Calculated properties

According to LAK, the neutral Si vacancy (site 4 of 9) in ordered Ge₀.₄₃₇₅Si₀.₅₆₂₅ (No. 8) (48-atom supercell, Ge-rich conditions) (remark: doubtful: it includes the strain energy of another functional's geometry) has a formation energy E_f of 4.26 eV.
At the PBEsol+D3(BJ) level, the (0 1 0) GaAl₂As₃ surface (No. 36) (d_slab = 10.4 Å) shows a valence band maximum below the vacuum level of 5.18 eV.
At the r2SCAN+SOC level, Sn substituting for Ti in D019 Ti3In (P63/mmc) (1 in 18) shows a mean density of states in a window of roughly ±0.4 eV centred on EF of 1.097 states/eV per atom.
At the AM05 level, Ga substituting for Sn in PbSnS₂ (No. 2) (substitution level 1/8) shows a computed electronic gap between occupied and empty levels of 0.000 eV.
According to PET-OMat-S (machine-learned potential), Pt₄Au (No. 12) has a V/N of 16.0 Å^3/atom.
According to GGA-PBEsol, Sr6Al3GaAs8 (P1) has a CBM effective mass of 0.29 m0.
According to HSE, the (112̄0) KScSeTe surface (No. 160) (d_slab = 4.1 Å) has an average nearest-neighbour interatomic distance of 2.838 Å, a film thickness measured between the outermost atomic centers of 2.792 Å and a minimum distance between any two atoms of 2.563 Å.
At the r²SCAN level, PtNi₃Si₅ (No. 156) shows a mean density of states in a window of roughly ±0.4 eV centred on EF of 0.277 states/eV per atom.
According to DFT-LDA, the (0 1 0) Pb₃CdSeTe₃ surface (No. 8) (d_slab = 6.6 Å) has a valence band maximum below the vacuum level of 4.85 eV.
According to HSE03+SOC, the (101̄0) Ca₂Pd surface (No. 189) (d_slab = 20.5 Å) (remark: doubtful: this k-mesh is coarse for a metal) has a vacuum work function of 2.58 eV.
According to SevenNet-l3i5 (machine-learned potential), CsCd₂BO₃Cl₂ (No. 155) has an E_form of -1.72 eV per atom.
According to rev-vdW-DF2, In substituting for Si in LaPdZn₂Si (No. 44) (11.1% In-doped) has a mean density of states in a window of roughly ±0.4 eV centred on EF of 0.506 states/eV per atom.
At the GGA-PBEsol level, the (110) surface of Ge3C2 (Imm2) (11.4 Å film) shows a valence band maximum below the vacuum level of 4.58 eV.
At the HSE06+D3(BJ) level, a neutral Cu interstitial in Zr2TiS6 (P-3m1) (36-atom cell, from the pure elements) (remark: doubtful: it includes the strain energy of another functional's geometry) shows a formation energy E_f of 0.04 eV.
According to r2SCAN+SOC, the (110) surface of V2Pt3 (I4/mmm) (3.8 Å film) (remark: doubtful: it includes the strain energy of another functional's geometry) has a specific surface energy of 2.57 J m-2.
At the HSE level, the (100) surface of Y3ZnN (Cmcm) (7.0 Å film) (remark: doubtful: it includes the strain energy of another functional's geometry) shows a specific surface energy of 1.08 J m-2.
At the r²SCAN level, C substituting for N (site 2 of 4) in ordered Hf₀.₁₂₅Zr₀.₈₇₅N (No. 187) (12.5% C-doped) shows an a of 3.192 Å, a c lattice constant of 21.99 Å, an average nearest-neighbor distance at the 6-coordinate dopant site of 2.287 Å and a relative variation of the volume per atom of 1.085 %.
According to r²SCAN, a (110) film of RhPt4 (about 9 Å thick ({210} on the underlying cubic axes), with Pd for the outermost Pt) has a mean density of states in a window of roughly ±0.2 eV centred on EF of 1.657 states/eV per atom.
According to MACE-MPA-0 (machine-learned potential), U2SbAsSe2 (P21/m) has an E_form of -0.87 eV per atom.
According to r²SCAN, Sn substituting for Bi in LiGeBiTe₃ (No. 156) (substitution level 1/4) has a substitutional energy of 0.29 eV.
At the r2SCAN+rVV10 level, F substituting for O (5-fold site) in RbLiCrO₄ (No. 173) (substitution level 1/24) shows a total spin magnetic moment of the cell of 1 μB and a max. atomic spin moment ms of 0.827 μB.
At the r²SCAN level, SrGa₂Si₂ (No. 164) shows an E_form of -0.27 eV per atom.
At the GGA-PBEsol level, Ta₈Ni₃Pt (No. 89) shows a polycrystalline longitudinal sound velocity of 4.793 km s⁻¹, a shear sound speed (polycrystalline) of 2.458 km s⁻¹ and an elastic Debye temperature θD of 327.0 K.
According to r²SCAN, Ti₄Fe₂As₃ (No. 38) has an a of 3.469 Å, a b lattice parameter of 11.50 Å, a c lattice constant of 6.601 Å, a mass density of 6.658 g/cc, an average nearest-neighbour interatomic distance of 2.494 Å and a minimum distance between any two atoms of 2.407 Å.